Computed values

PBEsol predicts that BeZn3SeS3 [R3m] has a hole effective mass mh* harmonically averaged over directions of 0.438 m_e, a polycrystalline shear modulus in the Voigt-Reuss-Hill approximation of 38.22 GPa, a Young's modulus (Voigt–Reuss–Hill average) of 98.73 GPa, a highest Gamma-point phonon wavenumber of the calculated cell of 494.0 cm-1, an enthalpy of mixing ΔH_mix from the P-43m end members BeZn3Se4 and BeZn3S4 of 8.217 meV per atom and a Poisson's ratio (Hill) of 0.291.

vdW-DF-C09 gives ordered GaP0.5Sb0.5 [Pmn21] a ΔHf of -0.2 eV per atom.